First-principles data

We ran DFT-r2SCAN on CoIrSb6 (C2/m) and found that its per-atom electron population of the occupied Sb(5p) states is 3.3 and its DOS-weighted average of E − E_VBM over occupied Sb 5p states is -3.45 eV. We ran DFT-r2SCAN on La2Ga (Immm) and found that its per-atom electron population of the occupied Ga(4p) states is 1.9 and its occupied Ga 4p band centre relative to EF is -1.38 eV. We ran r2SCAN+rVV10 on Gd6FeBi2 (P-62m) and found that its per-atom electron population of the occupied Bi(6s) states is 1.6, its occupied Bi 6s band centre relative to EF is -11.34 eV, its per-atom electron population of the occupied Bi(6p) states is 3.7 and its occupied Bi 6p band centre relative to EF is -2.91 eV. We ran DFT-r2SCAN on Ba2PtRhO6 (C2/m) and found that its per-atom electron population of the occupied Ba(5p) states is 5.9, its occupied Ba 5p band centre relative to EF is -11.40 eV, its per-atom electron population of the occupied Pt(5d) states is 7.6, its occupied Pt 5d band centre relative to EF is -4.29 eV, its per-atom electron population of the occupied Rh(4d) states is 7.1 and its occupied Rh 4d band centre relative to EF is -3.10 eV. When C16H20FeN14S2 (P-1) is calculated with r2SCAN+rVV10, the per-atom electron population of the occupied Fe(3d) states is 6.6, the DOS-weighted average of E − E_VBM over occupied Fe 3d states is -0.92 eV, the per-atom electron population of the occupied C(2p) states is 2.5, the DOS-weighted average of E − E_VBM over occupied C 2p states is -6.61 eV, the per-atom electron population of the occupied N(2p) states is 3.1 and the DOS-weighted average of E − E_VBM over occupied N 2p states is -5.61 eV. We ran DFT-r2SCAN on La4Ni6Al23 (C2/m) and found that its per-atom electron population of the occupied La(5d) states is 2.7, its occupied La 5d band centre relative to EF is -2.46 eV, its per-atom electron population of the occupied La(4f) states is 0.2, its occupied La 4f band centre relative to EF is -1.66 eV, its per-atom electron population of the occupied Ni(3d) states is 8.9 and its occupied Ni 3d band centre relative to EF is -2.62 eV. We ran DFT-r2SCAN on Ca2CuAu4Ge3 (P-4m2) and found that its per-atom electron population of the occupied Ge(4p) states is 3.4 and its occupied Ge 4p band centre relative to EF is -3.40 eV. We ran DFT-r2SCAN on PrB2O4Cl (P-1) and found that its per-atom electron population of the occupied Pr(5d) states is 1.1, its DOS-weighted average of E − E_VBM over occupied Pr 5d states is -2.67 eV, its per-atom electron population of the occupied B(2p) states is 1.1, its DOS-weighted average of E − E_VBM over occupied B 2p states is -5.35 eV, its per-atom electron population of the occupied O(2p) states is 4.9 and its DOS-weighted average of E − E_VBM over occupied O 2p states is -3.34 eV. We ran DFT-r2SCAN on Rh6Ge2Si (P-62m) and found that its per-atom electron population of the occupied Si(3p) states is 2.6 and its occupied Si 3p band centre relative to EF is -4.74 eV. When Cr3Nb(PO4)6 (R3) is calculated with r2SCAN+U, the per-atom electron population of the occupied O(2p) states is 4.9 and the DOS-weighted average of E − E_VBM over occupied O 2p states is -3.39 eV. We ran DFT-r2SCAN on Ag2UO2(SeO3)2 (P21/c) and found that its per-atom electron population of the occupied Ag(4d) states is 9.9, its DOS-weighted average of E − E_VBM over occupied Ag 4d states is -1.27 eV, its per-atom electron population of the occupied U(6d) states is 1.7, its DOS-weighted average of E − E_VBM over occupied U 6d states is -4.28 eV, its per-atom electron population of the occupied U(5f) states is 2.6 and its DOS-weighted average of E − E_VBM over occupied U 5f states is -2.54 eV. When La6MnTe2 (P-62m) is calculated with r2SCAN+rVV10, the per-atom electron population of the occupied Te(5s) states is 1.6, the occupied Te 5s band centre relative to EF is -12.11 eV, the per-atom electron population of the occupied Te(5p) states is 4.3 and the occupied Te 5p band centre relative to EF is -3.99 eV. We ran DFT-r2SCAN on Ce8C4O3 (C2/m) and found that its per-atom electron population of the occupied Ce(5d) states is 2.0, its occupied Ce 5d band centre relative to EF is -2.54 eV, its per-atom electron population of the occupied Ce(4f) states is 1.0, its occupied Ce 4f band centre relative to EF is -0.69 eV, its per-atom electron population of the occupied C(2p) states is 3.0 and its occupied C 2p band centre relative to EF is -1.84 eV. We ran r2SCAN+U on C8H8N2Na2O14U (P-1) and found that its per-atom electron population of the occupied O(2p) states is 4.7, its DOS-weighted average of E − E_VBM over occupied O 2p states is -2.98 eV, its per-atom electron population of the occupied N(2p) states is 3.2, its DOS-weighted average of E − E_VBM over occupied N 2p states is -4.25 eV, its per-atom electron population of the occupied H(1s) states is 0.4 and its DOS-weighted average of E − E_VBM over occupied H 1s states is -6.48 eV. When Ba2AgCuSe2F2 (P-4m2) is calculated with DFT-r2SCAN, the per-atom electron population of the occupied Se(4p) states is 5.1, the DOS-weighted average of E − E_VBM over occupied Se 4p states is -2.77 eV, the per-atom electron population of the occupied F(2p) states is 5.7 and the DOS-weighted average of E − E_VBM over occupied F 2p states is -5.35 eV. We ran r2SCAN+rVV10 on RbCe2SbS8 (Cm) and found that its per-atom electron population of the occupied Rb(4p) states is 6.0, its DOS-weighted average of E − E_VBM over occupied Rb 4p states is -9.64 eV, its per-atom electron population of the occupied Ce(5d) states is 2.2, its per-atom electron population of the occupied Ce(4f) states is 1.0, its DOS-weighted average of E − E_VBM over occupied Ce 4f states is -0.74 eV and its per-atom electron population of the occupied Sb(5s) states is 1.8. We ran DFT-r2SCAN on La2Zn3Ge6 (Cmcm) and found that its per-atom electron population of the occupied Ge(4s) states is 1.4, its occupied Ge 4s band centre relative to EF is -8.77 eV, its per-atom electron population of the occupied Ge(4p) states is 3.0 and its occupied Ge 4p band centre relative to EF is -3.21 eV. We ran DFT-r2SCAN on Ag3F (Pmm2) and found that its per-atom electron population of the occupied Ag(4d) states is 9.9, its occupied Ag 4d band centre relative to EF is -4.11 eV, its per-atom electron population of the occupied F(2p) states is 5.7 and its occupied F 2p band centre relative to EF is -4.86 eV. We ran DFT-r2SCAN on Ca2Pd5SnGe2 (P4/mbm) and found that its per-atom electron population of the occupied Pd(4d) states is 9.4, its occupied Pd 4d band centre relative to EF is -3.46 eV, its per-atom electron population of the occupied Sn(5s) states is 1.4, its occupied Sn 5s band centre relative to EF is -8.09 eV, its per-atom electron population of the occupied Sn(5p) states is 2.8 and its occupied Sn 5p band centre relative to EF is -3.46 eV. We ran DFT-r2SCAN on CaLa2Sn2 (P4/mbm) and found that its per-atom electron population of the occupied La(5d) states is 2.2, its occupied La 5d band centre relative to EF is -1.46 eV, its per-atom electron population of the occupied La(4f) states is 0.1, its occupied La 4f band centre relative to EF is -1.16 eV, its per-atom electron population of the occupied Sn(5s) states is 1.4 and its occupied Sn 5s band centre relative to EF is -7.17 eV. When ordered Sn0.625Ge0.375Br2 (Cm) is calculated with r2SCAN+rVV10, the per-atom electron population of the occupied Sn(5s) states is 2.0, the DOS-weighted average of E − E_VBM over occupied Sn 5s states is -4.96 eV, the per-atom electron population of the occupied Sn(5p) states is 1.5, the per-atom electron population of the occupied Ge(4s) states is 2.0, the DOS-weighted average of E − E_VBM over occupied Ge 4s states is -6.28 eV and the per-atom electron population of the occupied Ge(4p) states is 1.6. We ran DFT-r2SCAN on NbPd5Zn (P4/mmm) and found that its per-atom electron population of the occupied Nb(4d) states is 4.0, its occupied Nb 4d band centre relative to EF is -3.14 eV, its per-atom electron population of the occupied Pd(4d) states is 9.3, its occupied Pd 4d band centre relative to EF is -3.05 eV, its per-atom electron population of the occupied Zn(3d) states is 10 and its occupied Zn 3d band centre relative to EF is -6.95 eV. When VCo4Ge2 (R-3m) is calculated with DFT-r2SCAN, the per-atom electron population of the occupied V(3d) states is 4.0, the occupied V 3d band centre relative to EF is -2.94 eV, the per-atom electron population of the occupied Co(3d) states is 7.9, the occupied Co 3d band centre relative to EF is -2.09 eV, the per-atom electron population of the occupied Ge(4s) states is 1.4 and the occupied Ge 4s band centre relative to EF is -9.90 eV. We ran DFT-r2SCAN on Ag7Zn2InSb2 (Cmmm) and found that its per-atom electron population of the occupied Ag(4d) states is 9.8, its occupied Ag 4d band centre relative to EF is -5.08 eV, its per-atom electron population of the occupied Zn(3d) states is 10, its occupied Zn 3d band centre relative to EF is -7.69 eV, its per-atom electron population of the occupied In(5s) states is 1.4 and its occupied In 5s band centre relative to EF is -5.92 eV.